compound & symmetry & system & theory & result \\
\hline
SrLaGaO4 & I4mm, #107 & -1.5% (100) biaxial strain, out-of-plane dimension fixed & DFT-PBEsol & calculated electronic band gap 3.22 eV \\
ZrPtS4 & C2/m & -1.6% uniaxial strain along [001] & PET-OMAD-S+D3(BJ) (machine-learned potential) & strain energy 1.521 meV per atom; uniaxial normal stress (compression negative) -1.546 GPa \\
Li4TaBiNb2O12 & R3, #146 & uniaxial strain ∥ [0001]: +1.5% & SevenNet-l3i5 (machine-learned potential) & strain energy 1.278 meV per atom; uniaxial normal stress (compression negative) 2.439 GPa \\
AgIn2 & R3m & - & DFT (LDA) & density of states within about 0.2 eV of the Fermi energy 0.393 states/eV per atom \\
Hf2TiS5Se & - & sheet, on the lattice of Hf2ZrS5Se & DFT-PBE & ionization potential 6.10 eV \\
Ga5AlAs6 & Cm & -0.75% biaxial strain in the (001) plane & HSE06@PBE & calculated minimum direct energy gap 1.126 eV \\
WCrO6 & P4/mmm, #123 & - & SCAN & calculated electronic band gap 0.00 eV \\
Au2In & P63/mmc & - & DFT-PBEsol & density of states within about 0.2 eV of the Fermi energy 0.248 states/eV per atom \\